Simulation summary

ErBi2O4I (space group P4/mmm) by r2SCAN+rVV10 → formation energy from the elements -2.18 eV per atom
monoclinic PSbSnZn (space group Cc) by r2SCAN+rVV10 → formation energy from the elements -0.15 eV per atom